formula & space group & system & functional & remark & enthalpy of formation [eV per atom] \\
\hline
gold indium antimonide Au₂In₃Sb & R3m, rhombohedral & - & DFT (PBE) & - & -0.1 \\
In3AsSb2 & I-4m2 & - & PET-OMat-S (machine-learned potential) & - & -0.1 \\
In4Se3S & P3m1 & P3m1 order with 0% unlike pairs & LAK & doubtful: it includes the strain energy of another functional's geometry & -0.7 \\
lead titanium hafnium oxide Pb₂TiHfO₆ & Amm2, orthorhombic & - & PW91 & doubtful: it includes the strain energy of another functional's geometry & -2.4 \\